Calculated properties

MgMnO$_3$ [R-3, no. 148], neutral Mn monovacancy / r²SCAN+U with the RPA's correction / RPA-corrected E$_f$(V_Mn) 11.28 eV